| Crystal | Symmetry | System | Functional | Remark | Result |
|---|---|---|---|---|---|
| rhombohedral In3YO6 | R3 | - | GGA-PBEsol | doubtful | harmonic mean of the directional hole effective masses 3.283 m_e |
| MoSSe | - | two-dimensional (2D) nanosheet | GGA-PBE | - | harmonic mean of the directional hole effective masses 0.617 m_e |
| rhombohedral SnGeS2 | R3m | - | rev-vdW-DF2 | - | harmonic mean of the directional hole effective masses 0.361 m_e; arithmetic mean of the Voigt and Reuss shear moduli 21.38 GPa; Hill Young's modulus EH 54.75 GPa; C11 93.92 GPa; C12 25.59 GPa |
| tetragonal InMn2CuTe4 | I-42m | - | GGA-PBEsol | - | harmonic mean of the directional hole effective masses 0.616 m_e; maximum local spin moment 4.409 μB |